DFT results

Calculations on a surface Ru atom (bonded to 9 Ru, and to Cl of the adsorbate; 1.2 Å below the adsorbate-free surface's top heavy atom) beside intact adsorbed SiMe3Cl on Ru(0001), with a quarter layer of O in hcp hollows (2×2) (coverage 0.99 per nm²) with r2SCAN+rVV10 (remark: at best metastable, as a reacted form is lower) yield a shortest bond length Ru-Ru of 2.58 Å, a longest bond length Ru-Ru of 2.72 Å and a bond length Ru-Cl (to the adsorbate) of 2.54 Å.